DFT results

the gas-phase dissociation Si(NH2)(NMe2)2⁺ → Si(NH2)(NMe2)⁺ + NMe2 by ωB97M-V//ωB97X-D3(BJ) (remark: not checked against measurements) -> energy change on dissociation at 0 K 4.79 eV
polar orthorhombic (Pca21) ZrO2 with Nd on 6.25% of the cation sites and compensating vacancies on 1.56% of the O sites, (111) film at 0% biaxial strain, one quasi-random Zr30Nd2O63 cell by r²SCAN (remark: not checked against measurements) -> one third of the trace of the static dielectric tensor at fixed strain 26.8, static dielectric constant normal to the film at fixed strain 26.7, mean high-frequency relative permittivity 4.98, long-axis (a) static dielectric constant, strain-clamped 22.3, εb at fixed strain (static) 28.3, clamped static relative permittivity along the polar axis c 29.7
P* on Al/Rh-terminated RhAl(110), phosphorus coverage of 1.3 nm⁻², most stable position by rev-vdW-DF2 -> P height above the topmost atoms of the clean surface 1.51 Å, r(P–nearest Al) 2.32 Å, r(P–nearest Rh) 2.62 Å, AIM atomic charge q_P -0.99 e
gas-phase oxidative addition Rh(EtCp) + SiH2Cl2 → Rh(SiH2Cl)(EtCp)Cl by ωB97X-D3(BJ) -> Hirshfeld stockholder charge of the first reactant's rhodium atom 0.23 e, length of the reacting Si–Cl bond in the second reactant 2.04 Å, MBO(Si–Cl) for the reacting bond in the second reactant 1.18, Hirshfeld charge on Si in the second reactant 0.35 e
C (Fd-3m, no. 227), Al interstitial defect (Al_i) by r2SCAN with HSE06 band edges (remark: a lower state may be missing) -> highest stable defect charge state 3 e, lowest charge state that is stable -2 e
gas-phase ion-pair dissociation e⁻ + CF3OCHF2 → CF3OCF2⁺ + H⁻ + e⁻, parent molecule: difluoromethyl trifluoromethyl ether by B2GP-PLYP-D3(BJ)//ωB97X-D3(BJ) (remark: not checked against measurements) -> minimum energy thermochemically required for the reaction at 0 K 11.99 eV
amorphous SiO2 with 4.1 OH per nm², band of the Si-O stretch of OH bonded to Si (mixed with the bend of OH bonded to Si; the higher in wavenumber of 2 such; one mode per cell) at the reacting site before the step O-SiHCl2* + H2O → O-SiHCl(OH)* + HCl (earlier: SiHCl3 binds at O-H and loses Cl as HCl), 1.5 nm² cell by r2SCAN+rVV10 (remark: not checked against measurements; one small patch, and a learned potential made the glass) -> per-cell infrared absorption intensity for light polarized normal to the surface 120 km/mol
gas-phase dissociation SbH2Me → SbHMe + H by CCSD(T)//ωB97X-D3(BJ) (remark: not checked against measurements) -> bond cleavage energy at 0 K 2.79 eV